Task: estimate the r2SCAN+rVV10 result for the reaction AsH2* + H* → AsH* + H2(g) (elimination from an adsorbed fragment; the group's H leaves with the other site's H) at two bonded surface atoms (Ge-AsH2 and Ge-H) on otherwise H-passivated Si(110) surface (A_cell = 1.25 nm²) (remark: not checked against measurements).
Answer: reaction energy to the infinitely separated products, at the most favorable site found 1.28 eV

Q: What does LAK on r2SCAN geometries give for an O atom (bonded to 1 In and 3 Zn at 1.91 to 2.32 Å) in amorphous 2:1:2 indium-gallium-zinc oxide (defect-free, melt-quenched sample 7) (remark: such values missed their lab check; a learned potential made the glass)?
A: The ¹⁷O quadrupole coupling C_Q (eQV_zz/h) is 1.02 MHz.

Task: estimate the r2SCAN+rVV10//rev-vdW-DF2 result for Ni(Me-amd)2 adsorbed on Al/Ni-terminated NiAl(110) precovered with 2.4 Me-amd per nm² (1.64 nm² cell, Me-amd: N,N'-dimethylacetamidinate) (remark: the same calculation in rev-vdW-DF2 missed its lab check on clean surfaces; an adsorbed state may be short-lived).
Answer: E_ads (negative if bound) -1.98 eV

Q: What does r2SCAN give for an O atom (bonded to 2 In and 1 Ga; 3.28 Å from the defect) at interstitial H (charge -1; as a hydroxyl; nearest metals Zn at 2.3 Å, Ga at 2.5 Å, In at 2.7 Å, In at 3.0 Å and Ga at 3.1 Å) in amorphous In-Ga-Zn oxide (In:Ga:Zn = 2:3:1) (remark: such values missed their lab check; a learned potential made the glass; it may ionize in a larger cell; metals trap two of the electrons, and in HSE06 such forms are almost never as stable as charge +1; includes a lasting rearrangement of the glass)?
A: The ¹⁷O quadrupole coupling C_Q (eQV_zz/h) is 5.20 MHz and the EFG tensor asymmetry is 0.48.

Q: What does HSE06 ΔSCF on r2SCAN+rVV10 geometries give for a Si atom (in C7H20NSi, which has no bond to the surface; bonded to 3 C and N) of reacted SiMe3(NEt2) (turned into C7H20NSi (with H from the slab, with no bond to the surface)) on hydroxylated anatase TiO2(001) at a terminal OH coverage of 4.7 nm⁻² (adsorbate coverage of 0.78 per nm²) (remark: not checked against measurements; the real surface's full reconstruction is left out; other products may be lower)?
A: The core-level Si 2p3/2 binding-energy shift (relative to Si bonded to N and 3 C in gaseous SiMe3(NEt2)) is 1.58 eV.

Q: What does ωB97M-V/SMD//B3LYP-D4 give for the aqueous cleavage of the Si-O bond of SiH(OSiH3)2-OSiH3 (a cluster model of hydrogen silsesquioxane) by HF2⁻ (3 further explicit waters, etchant at 1 mol/L, a second alternative to the lowest path found, associative path) (remark: this method missed its lab check; rough, as a constrained structure stands in for a saddle)?
A: The free energy of activation ΔG_act (25 °C, max. rise from reactants or any prior minimum) is 54.6 kJ/mol.

Q: What does RPBE//rev-vdW-DF2 give for HCHO* → HCO* + H* on Al/Ru-terminated RuAl(110) (remark: not checked against measurements)?
A: The ΔEr (each adsorbed species calculated separately) is -0.54 eV.

Task: estimate the optB88-vdW//rev-vdW-DF2 result for N2H4* → 2 NH2* on Rh(111) with 1.9 EtCp/nm² preadsorbed (slab cell with a surface area of 1.57 nm²) (remark: the same calculation in rev-vdW-DF2 missed its lab check on clean surfaces' barriers).
Answer: energy barrier for the surface reaction from the adsorbed initial state 0.42 eV and Ea of the reverse step, with the products adsorbed apart as the reference 1.66 eV

Q: What does r2SCAN+rVV10 on r2SCAN geometries give for an extra Ca atom in amorphous Si2N2O (charge 0, mean over cells' lowest sites) (remark: not checked against measurements; a learned potential made the glass; the guest binds to a flaw of the glass in some cells; the glass settled further in some cells)?
A: The solution energy referenced to bulk Ca is -2.70 eV and the solution energy (atomic Ca reference) is -4.94 eV.

Q: What does RPBE give for adsorbed NH2 on Cu(100) with a c(2×2) Cl overlayer at 0.5 ML coverage in four-fold hollow sites (molecular adsorbate, areal density 0.99 nm⁻²) (remark: a bond of the surface opens)?
A: The minimum N-Cu distance between adsorbate N and surface Cu is 1.95 Å.

Q: What does r2SCAN+rVV10 give for the band of the antisymmetric deformation of CH3 bonded to Ga (4 modes per cell) at the reacting site after the step Hf-O-H* + GaMe3 → Hf-O-GaMe2* + CH4 (earlier: HfCl4 binds at O-H and loses Cl as HCl, then H2O replaces the grafted group's Cl with OH, releasing HCl (three times)) on OH-terminated α-cristobalite SiO2(101) with 4.9 single Si-OH groups per nm² (1.6 nm² per periodic cell) (remark: such values missed their lab check in r2SCAN+rVV10; the product may have lower forms)?
A: The lowest harmonic frequency in the band is 1437 cm^-1 and the harmonic vibrational frequency of the band's highest mode is 1449 cm^-1.

Q: What does r2SCAN give for Zn-Ge co-doped wurtzite GaN with 25% Zn and 25% Ge on the cation sites (fully relaxed, single Ga24Zn12Ge12N48 SQS, single domain) (remark: not checked against measurements)?
A: The elastic constant C11 is 330 GPa, the elastic constant C12 is 125 GPa, the elastic constant C13 is 93 GPa, the elastic constant C33 is 372 GPa and the elastic constant C44 is 88 GPa.

Q: What does HSE06 at r2SCAN's lattice give for hydrogen at an interstitial site in zincblende ZnTe (charge +1, C3v symmetry, local vibrational mode: the highest of 2, mainly a stretch of Te-H)?
A: The ω_harm (64-site cell, 1 k-point) is 2041 cm^-1.

Q: What does PBEsol on HSE06 geometries give for boron replacing magnesium neighboring scandium replacing magnesium in rocksalt MgO (charge -1, spin 1/2, about Cs symmetry, nucleus: Mg with 6 O at 2.05 to 2.12 Å, 3.31 Å from the atom with the most spin) (remark: the isotropic part lacks core polarization)?
A: The A_iso(²⁵Mg) is -5.21 MHz and the b(²⁵Mg) = (A∥ − a)/2 is -0.26 MHz.

Q: What does r2SCAN+rVV10 give for the removal of one surface atom as TaO(g) on initially bare Ta(110), after adsorbing 26.1 O per nm² (0.92 nm² cell) (remark: not checked against measurements; a rebuilt layer, which a real surface needn't reach; an upper bound)?
A: The energy cost of removal at the easiest site found, with any ligands abstracted from the surface is 7.80 eV.

Task: estimate the HSE06-D3(BJ)//r2SCAN+rVV10 result for the reaction Hf* + 4 F* + 4 HCOOH(g) → Hf(HCOO)4(g) + 4 HF(g) at the added Hf atom (originally bonded to 6 F) on HfF4(100) with one added HfF4 unit (1.52 nm² cell) (remark: r2SCAN+rVV10 missed its lab check on which materials etch).
Answer: ΔE_rxn per atom removed (overall reaction) 2.43 eV

Task: estimate the r2SCAN result for a Ge dangling bond back-bonded to three Ge atoms near the HfO2/Ge(001) interface (0.6 Å into the Ge from interface 1, the upper (001) face of Ge against HfO2, total charge +1, reaction: Ge-H + H on an anion → bare Ge + H2) (remark: one path at one site in one model; an end point may not be fully relaxed; the path dips below its end; not checked against measurements).
Answer: reaction energy 2.20 eV

Q: What does TASK give for near-interface V_O, SiO2 on Si-strained Si0.75Ge0.25(110) (at a depth of 0.3 Å in amorphous SiO2 from interface 1) (remark: one site in one model; one charge is only metastable; includes a wider rearrangement of the stack; the same calculation in HSE06 missed its lab check)?
A: The E(0/-1) − EV, with EV of Si0.75Ge0.25 is 2.71 eV, the E(0/-2) − EV, with EV of Si0.75Ge0.25 is 1.78 eV and the E(-1/-2) − EV, with EV of Si0.75Ge0.25 is 0.84 eV.

Q: What does CCSD(T)//ωB97X-D3(BJ) give for the gas-phase dissociation TeMe(NHtBu) → TeMe + NHtBu (remark: not checked against measurements)?
A: The BDE at 0 K is 2.06 eV.

Task: estimate the HSE06 result for silicon replacing gallium neighboring a vacant gallium site in zincblende GaP (charge 0, spin 1, about Cs symmetry, nucleus: P with 4 Ga at 2.36 to 2.38 Å, 3.85 Å from the atom with the most spin, mean of 2 alike) (remark: the isotropic part lacks core polarization).
Answer: ³¹P HFC Axx (principal value of smallest magnitude) 8.77 MHz, ³¹P principal hyperfine coupling constant (intermediate in magnitude) 9.16 MHz and largest-magnitude principal value of the ³¹P hyperfine tensor 35.1 MHz

Q: What does HSE06 give for hafnium replacing aluminum neighboring sulfur replacing nitrogen in 2H-AlN (charge 0, spin 1, about C3v symmetry, nucleus: Al with 3 N at 1.85 to 1.87 Å and 1 S at 2.19 Å, 3.76 Å from the atom with the most spin, mean of 3 alike) (remark: the isotropic part lacks core polarization)?
A: The aluminum-27 A-tensor principal value closest to zero is 23.1 MHz, the aluminum-27 A-tensor principal value ranked second by magnitude is 23.4 MHz and the largest-magnitude principal value of the ²⁷Al hyperfine tensor is 29.1 MHz.

Task: estimate the r2SCAN+rVV10 result for Y/Ta co-substituted Hf0.5Zr0.5O2 (monoclinic, P21/c) with cation fractions of 6.25% and 6.25%, respectively (on a (001) polar-phase template at +2% epitaxial strain, in its own energetically favored orientation, one Hf14Zr14Y2Ta2O64 quasirandom configuration) (remark: not checked against measurements).
Answer: energy referenced to the polar Pca21 film -63.8 meV per formula unit

Q: What does LAK on r2SCAN geometries give for a Zn atom (bonded to 5 O; 3.49 Å from the defect) at an O vacancy (charge 0; the missing O was bonded to 3 In; nearest metals In at 1.9 Å, In at 1.9 Å, In at 2.3 Å, Zn at 3.5 Å and Zn at 3.5 Å) in amorphous In-Ga-Zn oxide (In:Ga:Zn = 3:1:2) (remark: such values missed their lab check; a learned potential made the glass; the sign means little, as η is near 1)?
A: The QCC C_Q for Zn-67 is -7.0 MHz.

Q: What does HISS give for zinc replacing zirconium in monoclinic ZrO2 (M_tot = 1 μ_B at q = -1, M_tot = 0 μ_B at q = -2) (remark: one charge is never the lowest (negative U); such barriers missed their lab check, and real ones can be far lower)?
A: The classical barrier for electron capture at charge state -1 (configuration-coordinate diagram) is 1.53 eV and the electron capture barrier from Marcus theory (initial charge state -1) is 1.57 eV.

Task: estimate the DD-PBE0 on HSE06 geometries result for molybdenum at an interstitial site in alpha-GaN (charge +1, spin 1/2, about C3v symmetry, nucleus: Ga with 4 N at 1.93 to 1.96 Å, 3.85 Å from the atom with the most spin, mean of 3 alike).
Answer: CQ(⁶⁹Ga) 6.69 MHz and spin-up minus spin-down electron count in the atom's Voronoi cell 0.002 electrons

Task: estimate the r2SCAN result for Pt at the Mo/α-Al2O3 coincidence phase boundary, (110) plane of Mo against the Al-terminated (0001) plane of α-Al2O3 (most energetically favourable site, 1 impurity atom per 0.77 nm², cell matching 11:4, misorientation 7.1°, strain on Al2O3 2.4%/-3.9%) (remark: an idealized interface, with no sites tried inside the Al2O3).
Answer: distance between the platinum solute and its closest aluminum neighbor 2.63 Å, distance between the platinum solute and its closest molybdenum neighbor 2.72 Å, distance between the platinum solute and its closest oxygen neighbor 3.52 Å, Bader charge on the Pt solute atom -1.68 e and V_Voronoi of the Pt solute 17.7 Å^3

Q: What does harmonic transition-state theory on r2SCAN+rVV10//rev-vdW-DF2 give for the reaction MoO(OH)Br2* → MoO2Br2* + H* on Si-terminated Mo5Si3(110) (remark: the same calculation in rev-vdW-DF2 missed its lab check on barriers; the barrier may be too low, as DFT didn't follow the whole path)?
A: The decadic logarithm of the forward rate coefficient in s⁻¹ at 200 °C is -0.7, the decadic logarithm of the forward rate coefficient in s⁻¹ at 300 °C is 1.7, the decadic logarithm of the forward rate coefficient in s⁻¹ at 400 °C is 3.4 and the log10 of the reverse rate coefficient in s⁻¹ per surface site at 300 °C, for unit coverages of the reacting species is 2.5.

Task: estimate the harmonic transition-state theory on optB88-vdW//rev-vdW-DF2 result for the reaction Nb(CH3)3Cl2* + H* → Nb(CH3)3Cl* + HCl* on Si-terminated NbSi2(10-12) precovered with 9.8 H per nm² (1.53 nm² cell) (remark: the same calculation in rev-vdW-DF2 missed its lab check on clean surfaces' barriers; the layer rearranges into a higher form than its reference, and a lower one may exist; the barrier may be too low, as DFT didn't follow the whole path; DFT didn't follow the whole path; may be too fast, as any rise to the separated fragments isn't counted).
Answer: common logarithm of the rate constant of the forward reaction in s⁻¹ per site, at 200 °C and unit coverages -4.4, common logarithm of the rate constant of the forward reaction in s⁻¹ per site, at 300 °C and unit coverages -1.2 and common logarithm of the rate constant of the forward reaction in s⁻¹ per site, at 400 °C and unit coverages 1.0

Task: estimate the HSE06 result for an In-site vacancy near the interface of HfO2 atop In-terminated InAs(001) (3.5 Å into the InAs from interface 2, the lower cation-terminated (001) face of InAs against HfO2, at a site bonded to 4 As) (remark: one site in one model; shallow levels aren't counted; the defect moves or rebonds away from this site).
Answer: lowest-energy charge state over the entire InAs bandgap 1 e

Task: estimate the r2SCAN with HSE06 band edges result for zinc at an interstitial site in rhombohedral LaAlO3 in R-3c, no. 167 (remark: a lower state may be missing).
Answer: zero-phonon energy for hole capture at a centre of charge +1 4.30 eV, Franck-Condon shift dFC for capture of a hole by a center of charge +1 0.86 eV, average phonon energy for hole capture in charge state +1 58 meV, lower limit of the Huang-Rhys parameter for hole capture at q = +1 14.8, classical barrier ΔEb for non-radiative hole capture in the +1 charge state 3.45 eV and FWHM at room temperature of the luminescence from hole capture by a centre of charge +1 0.58 eV

Q: What does G₀W₀@r2SCAN + r2SCAN relaxation energies give for nickel at an interstitial site in ordered In0.5Al0.5P in P-4m2, no. 115 (remark: a lower state may be missing; less sure for a partly filled d or f shell; not converged with the cell's size; not checked against measurements)?
A: The (0/+1) CTL above the VBM is 0.88 eV.

Q: What does HISS give for sulfur replacing oxygen in wurtzite ZnO (M_tot = 0 μ_B at q = +2, M_tot = 1 μ_B at q = +1) (remark: one charge is never the lowest (negative U); one vibration describes it poorly; from an extrapolated curve; such values missed their lab check)?
A: The HR factor, q = +2, starting at the q = +1 geometry is 39 and the HR factor, q = +1, starting at the q = +2 geometry is 96.